{"compound": "FeRu5Sc6", "space_group": "C2/m, no. 12", "system": "osmium incorporated on the ruthenium sublattice (Os_Ru) (site 1 of 3), 1 in 10", "method": "r2SCAN", "remark": "doubtful: the cells may be in different spin or electronic states, so their differences needn't come from the stated change", "net spin moment of the cell [μB]": 4.722}
{"compound": "alpha-MoNiO4", "system": "manganese incorporated on the nickel sublattice (Mn_Ni) (site 1 of 2), 1 in 4", "method": "PBEsol", "remark": "doubtful: the moment doesn't fit the electron count, so bands are partly filled on this k-mesh", "net spin moment of the cell [μB]": 10.77, "largest spin moment on one atom [μB]": 4.053}